ordered LiSn0.25Ge0.75NO in P1, triclinic | PBE+D3 | electron effective mass: 0.38 m_e
GeSb2SeTe3 in R3m, rhombohedral | r2SCAN+rVV10 (remark: doubtful) | electron effective mass: 0.13 m_e
Cs6OBr3Cl in R-3c, rhombohedral | GGA-PBE | electron effective mass: 0.37 m_e
ordered Ga0.5Al0.5P0.75As0.25 in Cm, monoclinic | PW91 | electron effective mass: 0.11 m_e